First-principles data

Q: What does r²SCAN give for Cr4Mn3 [I4/mmm]?
A: The maximum local spin magnetic moment μ_spin within a sphere is 3.77 μB.

Q: What does r²SCAN give for PtIrFe2 [Cmmm, No. 65]?
A: The maximum local spin magnetic moment μ_spin within a sphere is 3.30 μB and the energy of the lowest competing magnetic order relative to the lowest altermagnetic order is -264 meV per magnetic atom.
As measured, FePt0.5Ir0.5 (alloy) has an ordered moment of 3 μB (powder, for Fe, neutron diffraction).

Q: What does r²SCAN give for Ir2FeAl [P4/mmm]?
A: The maximum local spin magnetic moment μ_spin within a sphere is 3.35 μB.

Q: What does r2SCAN+U give for Fe3SbP4O16 [Pm, No. 6]?
A: The maximum local spin magnetic moment μ_spin within a sphere is 3.98 μB.